## C14 TaCr<sub>2</sub>, (10-10) surface plane, 4.2 Å film
GGA-PBEsol results
remark: doubtful
vacuum work function: 4.4 eV

## HfMoC in P3m1, #156, (11-20) surface plane, 6.3 Å film
RPBE results
vacuum work function: 3.2 eV

## LuZrAu<sub>4</sub> in C2/m, #12, (1 0 0) surface plane, 13.3 Å film
GGA-PBE results
vacuum work function: 4.8 eV

## Hf3Ge2 in P4/mbm, (100) surface, 3.6 Å film
GGA-PBE results
vacuum work function: 4.0 eV

## Ta<sub>2</sub>VC<sub>3</sub> in I4/mmm, #139, (1 1 0) surface plane, 8.8 Å film
LDA results
vacuum work function: 4.0 eV

## tetragonal IrV, (1 1 0) surface plane, 11.5 Å film
GGA-PBEsol results
vacuum work function: 4.8 eV

## hcp iron in P6<sub>3</sub>/mmc, #194, (0001) surface plane, 3.8 Å film
LDA results
remark: doubtful
vacuum work function: 5.4 eV
lab value: Fe (Im-3m): work function = 4.7 eV (approximate value, photoelectric)

## ZrTiSnSe<sub>6</sub>, point defect I<sub>Se</sub> (next to 2 Sn and 1 Ti) in a sheet, 16.7% I
r²SCAN results
remark: doubtful
vacuum work function: 5.4 eV

## zinc-blende boron phosphide in F-43m, #216, (1 1 0) surface plane, 4.8 Å film
PBE+D3(BJ) results
vacuum work function: 5.9 eV

## Ti3CN2 in C2/m, (100) surface, 4.5 Å film
r²SCAN results
vacuum work function: 3.8 eV

## L10 NiZn in P4/mmm, #123, (1 1 0) surface plane, 9.6 Å film
r²SCAN results
vacuum work function: 4.5 eV

## GaBAsSb in R3m, #160, (11-20) surface plane, 5.7 Å film
LDA results
vacuum work function: 5.2 eV

## WSiGe in Pmmn, (010) surface, 16.1 Å film
GGA-PBEsol results
vacuum work function: 4.5 eV

## FeB-type titanium monosilicide, (0 0 1) surface plane, 7.4 Å film
LDA results
vacuum work function: 4.3 eV

## ZrNbCN in R3m, #160, (11-20) surface plane, 9.6 Å film
GGA-PBEsol results
vacuum work function: 3.3 eV

## RuIr in C2/m, #12, (1 0 0) surface plane, 17.5 Å film
r²SCAN results
vacuum work function: 5.3 eV

## TiSnSe<sub>4</sub> in P2/m, #10, nanosheet, 1 layer
PBE+D3(BJ) results
vacuum work function: 5.6 eV

## (11-20) HfNbW2C3 surface in R3m, no. 160, 7.9 Å slab
GGA-PBE results
vacuum work function: 3.7 eV

## NbMoAs2 in P-6m2, (11-20) surface, 4.8 Å film
GGA-PBEsol results
vacuum work function: 4.3 eV

## PtNiSi<sub>2</sub>, thin (010)-oriented layer, about 12 Å thick (on the ordered crystal's own axes), with Ir for the outermost Pt
LDA results
vacuum work function: 5.1 eV

## ordered PtS<sub>0.25</sub>Se<sub>1.75</sub>, point defect Sb<sub>Pt</sub> (site 1 of 3) in a sheet, 1 in 8
GGA-PBE results
remark: doubtful
vacuum work function: 4.6 eV

## 2H-VS2 in P63/mmc, sheet, 5 layers
LDA results
remark: doubtful
vacuum work function: 6.2 eV

## fluorite-type cobalt disilicide in Fm-3m, #225, (1 1 1) surface plane, 9.2 Å film
optB86b-vdW results
vacuum work function: 5.3 eV
lab value: CoSi2 (Fm-3m): work function = 4.55 eV (polycrystal)

## CoAuSi2 in Pmn21, (100) surface, 7.0 Å film
r²SCAN results
vacuum work function: 4.9 eV